First-principles data

Within PBE, Cu2 Ga1 In1 O4 (space group Pnnm, no. 58) is found to have a longest Cu bond length in the first coordination shell of 1.864 Å.
Sr2CuO3 (space group Immm) (+1.5% uniaxial strain along [010]) was studied in r2SCAN, where its longest Cu bond length in the first coordination shell equals 1.996 Å and its mean transverse strain ε_trans equals -0.381 %.
Within PBE+D3(BJ), Al1 Cu1 F4 (space group Cmmm, no. 65) (at 0.5 GPa) is found to have a longest Cu bond length in the first coordination shell of 2.172 Å and a (V − V_0)/V_0 of -1.229 %.
Within PBEsol, Ag3 Cu3 Sn2 (space group Pmm2, no. 25) (-0.5% biaxial strain in the (001) plane) is found to have a longest Cu bond length in the first coordination shell of 3.044 Å and a strain perpendicular to the (001) plane of 0.708 %.
Cu3Al2 (space group C2/m) (+0.5% biaxial strain in the (001) plane) was studied in PBEsol, where its longest Cu bond length in the first coordination shell equals 3.282 Å.
RuCo2Cu (space group Cm) (+3% biaxial strain in the (100) plane) was studied in PBE (remark: doubtful), where its longest Cu bond length in the first coordination shell equals 2.700 Å and its strain perpendicular to the (100) plane equals -1.890 %.
Ca1 Cu1 Mg1 O3 (space group Imm2, no. 44) (at 4 GPa) was studied in PBEsol, where its longest Cu bond length in the first coordination shell equals 1.943 Å and its (V − V_0)/V_0 equals -2.974 %.
Within PBEsol, Ag2CuSn (space group Pm) (+1.2% biaxial strain in the (001) plane) is found to have a longest Cu bond length in the first coordination shell of 3.101 Å and a strain perpendicular to the (001) plane of -1.647 %.
Cl4 Cu1 Ga1 (space group Cmmm, no. 65) (at 6 GPa) was studied in PBEsol, where its longest Cu bond length in the first coordination shell equals 2.342 Å and its (V − V_0)/V_0 equals -11.05 %.
Cu1 Ge1 O2 (space group Cmc21, no. 36) (-3% biaxial strain in the (001) plane) was studied in PBE, where its longest Cu bond length in the first coordination shell equals 2.074 Å and its strain perpendicular to the (001) plane equals 1.573 %.
Au1 Cu1 Sn2 (space group Pnnm, no. 58) (-1% uniaxial strain along [010]) was studied in r2SCAN, where its longest Cu bond length in the first coordination shell equals 2.874 Å.
Al4 Cu3 Ni1 Ti4 (space group Pm, no. 6) (-1.5% biaxial strain in the (001) plane) was studied in PBE, where its longest Cu bond length in the first coordination shell equals 2.926 Å and its strain perpendicular to the (001) plane equals 0.969 %.
ScBa2Cu3O7 (space group Pmmm) (at 8 GPa) was studied in PBEsol, where its longest Cu bond length in the first coordination shell equals 1.909 Å and its (V − V_0)/V_0 equals -5.326 %.
Within PBEsol, Ag1 Cu2 Sn1 (space group Pmn21, no. 31) (+0.5% biaxial strain in the (001) plane) is found to have a longest Cu bond length in the first coordination shell of 3.081 Å and a strain perpendicular to the (001) plane of -0.508 %.
Co4 Cu1 (space group Cm, no. 8) (-1% uniaxial strain along [100]) was studied in PBEsol, where its longest Cu bond length in the first coordination shell equals 2.488 Å and its mean transverse strain ε_trans equals 0.314 %.
Ag1 Al2 Cu1 (space group P2/m, no. 10) (-2.4% biaxial strain in the (001) plane) was studied in PBE, where its longest Cu bond length in the first coordination shell equals 2.900 Å and its strain perpendicular to the (001) plane equals 3.965 %.